Compound & Symmetry & Method & Compression modulus [GPa] \\
\hline
tetragonal Zr$_{2}$PtSi$_{2}$ & P4/mbm & PBEsol & 178 \\
rhombohedral Ga$_{2}$Al$_{5}$P$_{4}$Sb$_{3}$ & R3m & PET-OMat-S (machine-learned potential) & 61 \\
cubic LiTiPtGa & F$\bar{4}$3m & MACE-MPA-0 (machine-learned potential) & 149 \\
hexagonal Ta$_{4}$GaC$_{2}$As & P$\bar{6}$m2 & PBEsol & 220 \\
monoclinic CaZrSn$_{2}$O$_{7}$ & C2 & PBEsol & 101 \\
Cs2AlCl5 & P4/mmm & PET-MAD-S 1.6 (machine-learned potential) & 13 \\
orthorhombic Co$_{2}$PdNi$_{3}$As$_{3}$ & Amm2 & PBEsol & 197 \\
cubic La$_{3}$ScO & Pm$\bar{3}$m & HSE06 & 57 \\
tetragonal Ti$_{4}$RuPd & P4/mmm & HISS & 177 \\
rhombohedral Ga$_{7}$NP$_{6}$ & R3m & PET-OMat-S (machine-learned potential) & 80 \\
cubic TiPdNiGa & F$\bar{4}$3m & PBEsol & 180 \\
CuAl2PS2 & I-4m2 & PBEsol & 89 \\